Cu2InAlO4 (P-3m1) was studied in SevenNet-0 (machine-learned potential), where its G_VRH equals 37.47 GPa, its polycrystalline Young's modulus (Hill) equals 103.1 GPa, its elastic stiffness constant C11 equals 164.8 GPa, its elastic stiffness constant C12 equals 84.63 GPa, its elastic stiffness constant C13 equals 107.2 GPa and its elastic stiffness constant C33 equals 451.1 GPa.

Al4NPAs2 (Cm) was studied in PET-OMat-S (machine-learned potential), where its Debye characteristic temperature from elastic data equals 477.2 K.

Within DFT (r2SCAN), Pd₈Ge₃Si (Pmm2, orthorhombic) (at p = 4 GPa) is found to have a computed bandgap energy of 0.0 eV.

Within DFT (r2SCAN), Ir₂NbVO₈ (Pmmm, orthorhombic) is found to have a computed bandgap energy of 0.0 eV.

SrAg₂Si₂ (I4/mmm, tetragonal) (at p = 2 GPa) was studied in DFT-PBEsol, where its electronic density of states near the Fermi level (within about 0.2 eV) equals 0.289 states/eV per atom.

Within DFT (LDA), Y₃Al₅N₈ (Cmm2, orthorhombic) is found to have a computed direct band gap of 1.184 eV.

Mg₂CuZnO₄ (P4/mmm, tetragonal) (in the Mg₂CdZnO₄ lattice) was studied in r2SCAN+rVV10, where its electronic density of states near the Fermi level (within about 0.2 eV) equals 0.201 states/eV per atom and its largest single-site spin moment (m_max) equals 0.135 Bohr magnetons.

Within PET-OMat-S (machine-learned potential), CdZn3S3Se (P3m1) (+3% biaxial strain in the (0001) plane) is found to have a cell volume per atom of 23 Å3/atom.

A sheet of MoReSe₄ (ε_biax = +1.5% in plane) was studied in DFT-PBEsol, where its mean nearest-neighbor separation equals 2.507 Å, its thickness excluding van der Waals radii equals 3.530 Å, its shortest Se–neighbor distance in the first coordination shell equals 2.487 Å and its longest Se bond length in the first coordination shell equals 2.589 Å.

Within non-SCC DFTB+LJ (tight binding), a sheet of MoS₂ (uniaxially strained by +3% along a shortest lattice vector) (remark: without LO-TO splitting) is found to have a maximum zone-center phonon frequency (no LO-TO splitting) of 717 cm⁻¹.

Within DFT (LDA), ZrTiO₄ (Cmmm, orthorhombic) (under uniaxial strain of -1.5% in the [001] direction) is found to have a cell volume per atom of 11 Å3/atom.

Li₆NCl₃ (I4/m, tetragonal) was studied in PET-OMat-S (machine-learned potential), where its heat of formation equals -1.3 eV/atom.

Within WC, Pd₃Pt₂NiSi₃ (Pm, monoclinic) is found to have an electronic density of states near the Fermi level (within about 0.2 eV) of 0.212 states/eV per atom.

Ta₂ZnSn (Pmmm, orthorhombic) (+1.6% isotropic strain within the (001) plane) was studied in DFT-PBE, where its electronic density of states near the Fermi level (within about 0.2 eV) equals 0.550 states/eV per atom, its E(ε) − E(0) equals 8.586 meV/atom and its average in-plane stress (σ_xx + σ_yy)/2 (tensile > 0) equals 4.706 GPa.

4H-Ag (P63/mmc) (+4.5% shear strain between [1-100] and [0001]) was studied in PET-MAD-S 1.6 (machine-learned potential), where its E(ε) − E(0) equals 2.678 meV/atom and its σ_shear equals 1.049 GPa.

Within DFT (r2SCAN), ScAlN₂ (R-3m, rhombohedral) is found to have a cell volume per atom of 10 Å3/atom.